Calculations on hexagonal Y3Mn3Ga2Al (P-62m) with DFT (r2SCAN) (remark: the magnetic order is undecided) yield a magnetic moment per atom of 0.51 μB per atom.

Calculations on monoclinic ReTcBr8 (P2) with r²SCAN+rVV10 yield a magnetic moment per atom of 0.00 μB per atom.

Calculations on orthorhombic Eu2SiS4 (Fddd) with DFT-PBE yield a magnetic moment per atom of 2.00 μB per atom.

With DFT (r2SCAN), we obtain for tetragonal ordered Sn0.5Ge0.25Si0.25 (I-42d) a magnetic moment per atom of 0.00 μB per atom.

Calculations on hexagonal OsB2 (P6_3/mmc) with DFT (r2SCAN) yield a magnetic moment per atom of 0.00 μB per atom.

Calculations on orthorhombic EuGa2O4 (C222_1) with r²SCAN+rVV10 (remark: the magnetic order is undecided) yield a magnetic moment per atom of 0.99 μB per atom.

With DFT (r2SCAN), we obtain for tetragonal TlBa2La2Cu2O9 (I4/mmm) a magnetic moment per atom of 0.00 μB per atom.

With DFT-PBE, we obtain for Cr2MnB2 (P4/mbm) a magnetic moment per atom of 0.00 μB per atom.